Simulation summary

Within HSE06, Y$_2$Se$_3$ (No. 206) is found to have a volume of 29.0 Å³/atom.

Mg3MoO6 (R-3) was studied in vdW-DF-cx, where its magnetic moment equals 0.00 μB/atom.

Within r²SCAN, a neutral Bi vacancy in Bi2Ga4O9 (Pbam) is found to have a change of the net moment by a vacancy of 1 μB.

the (10$\bar{1}$7) calcite-type InBO$_3$ surface was studied in r²SCAN, where its surface energy equals 1.20 J/m2.

the (103) Ce$_2$InO$_2$ surface (No. 139) was studied in r²SCAN (remark: on (103), next to Ce and In), where its energy of CH4's fragments side by side in r2SCAN equals 0.15 eV.

Zr$_{15}$MoO$_{32}$ (No. 1) was studied in r²SCAN (remark: the magnetic order is undecided), where its largest atomic moment equals 1.11 μB, its magnetisation equals 0.04 T and its lead of parallel spins over the best other order equals 0.0 meV per magnetic atom.

Within r²SCAN, Y15FeO16(O2)8 (Cm) is found to have a bulk modulus of 152 GPa.

Zr2SbN2 (P63/mmc) was studied in r²SCAN, where its magnetic moment equals 0.00 μB/atom.

Within r²SCAN, ilmenite-type CuVO$_3$ (No. 148) is found to have a density of 5.47 g/cm³, an energy above competing phases of -6 meV/atom and a cohesive energy of 5.32 eV/atom.

La$_{15}$Cu$_{16}$SnO$_{48}$ (No. 1) was studied in r2SCAN+U, where its shear modulus equals 76 GPa and its Young's modulus equals 198 GPa.

Within r²SCAN, Sc$_5$Si$_4$ (No. 92) is found to have a mean energy of a set of vacancies of 1.63 eV.

Ta2ReTc (Fm-3m) was studied in r²SCAN, where its shear modulus equals 147 GPa and its Young's modulus equals 377 GPa.

Within r2SCAN+U, the (01$\bar{1}$8) SrNi$_4$O$_8$ surface (No. 166) is found to have a surface energy of 0.89 J/m2.

The (11-1) surface of Na2Zn(PO4)(OH) (P21/c) was studied in r²SCAN, where its surface energy equals 0.56 J/m2.

Within r2SCAN+rVV10, Li2Mo3S4 (P1) is found to have a density of 4.88 g/cm³, an energy above competing phases of -19 meV/atom and a cohesive energy of 4.81 eV/atom.

the (311) BaPt$_4$GaGe surface (No. 65) was studied in r2SCAN+rVV10, where its surface energy equals 1.21 J/m2.